zinc-blende indium(III) phosphide (#216), substitutional sulfur on the phosphorus site adjacent to substitutional carbon on the phosphorus site, charge 0, Cs symmetry, local vibrational mode: the 2nd highest of 3 / r2SCAN meta-GGA / harmonic wavenumber: 531 cm-1 / harmonic wavenumber (64-site cell, one k-point): 529 cm-1 / harmonic wavenumber (¹³C in place of ¹²C at the defect's C): 511 cm-1
OH-terminated α-cristobalite SiO2(101) with 4.9 single Si-OH groups per nm², band of the bend of OH bonded to Si (mixed with the motion of the slab's own bonds; Si-O stretch of OH bonded to Si; the higher in wavenumber of 2 such; 5 modes per cell) at the reacting site before the step O-H* + Si(nPr)(OMe)3 → O-Si(nPr)(OMe)2* + MeOH, cell area 1.6 nm² / rev-vdW-DF2 (remark: such values missed their lab check in r2SCAN+rVV10) / harmonic wavenumber (intensity-weighted mean): 957 cm-1
4H-carborundum, hydrogen at an interstitial site adjacent to a carbon antisite on the silicon site, 4H polytype, charge 0, Cs symmetry, local vibrational mode: the highest of 5, mainly a stretch of C-H / PBEsol at r2SCAN's lattice (remark: rough, as the stretch pulls hard on its neighbours) / harmonic wavenumber: 2670 cm-1
gaseous B(OH2), name: aquaboron / ωB97X-D3(BJ) (remark: the neutral has a lower form) / harmonic wavenumber (mode 1 of 6 in ascending order): 167 cm-1 / harmonic wavenumber (mode 2 of 6 in ascending order): 348 cm-1 / harmonic wavenumber (mode 3 of 6 in ascending order): 545 cm-1 / harmonic wavenumber (mode 4 of 6 in ascending order): 1586 cm-1 / harmonic wavenumber (mode 5 of 6 in ascending order): 3758 cm-1 / harmonic wavenumber (mode 6 of 6 in ascending order): 3872 cm-1